DFT results

HSE06 gives SnPSe2 (P2_1/m, No. 11) a density of states within about 0.2 eV of the Fermi level of 0.275 states/eV per atom.

HISS gives AuNb8 (I4/mmm, No. 139) a density of states within about 0.2 eV of the Fermi level of 0.693 states/eV per atom.

LDA gives LiPt2 (Fd-3m, No. 227) a density of states within about 0.2 eV of the Fermi level of 0.376 states/eV per atom.

PBEsol+SOC gives Pd2SSe (P-4m2) a density of states within about 0.2 eV of the Fermi level of 0.314 states/eV per atom.

LDA predicts that hcp Mg (P63/mmc) (+2% biaxial strain in the (0001) plane) (remark: doubtful) has a density of states within about 0.2 eV of the Fermi level of 0.386 states/eV per atom.

PBEsol predicts that BiCoLa2Ca (Imma, No. 74) (-0.5% equibiaxial strain in (001)) has a density of states within about 0.2 eV of the Fermi level of 0.662 states/eV per atom, an energy relative to the unstrained cell of 0.464 meV/atom and a mean in-plane stress, positive in tension of -0.535 GPa.

HSE06 gives Co3Ag7 (C2/m, No. 12) a density of states within about 0.2 eV of the Fermi level of 0.268 states/eV per atom, a spin polarisation near the Fermi level of -18.03 % and a largest spin moment on one atom of 2.224 μB.

r²SCAN gives PdPt4MgSb (P4/mmm, No. 123) (+1.5% equibiaxial strain in (001)) a density of states within about 0.2 eV of the Fermi level of 0.371 states/eV per atom, an energy relative to the unstrained cell of 5.149 meV/atom and a mean in-plane stress, positive in tension of 3.100 GPa.